Calculated properties

Task: estimate the r2SCAN result for cubic carbon (space group Fd-3m, no. 227) (fully relaxed (001)[110] shear deformation).
Answer: bond length d of the most stretched C–C pair at a shear strain of 17.5% 1.711 Å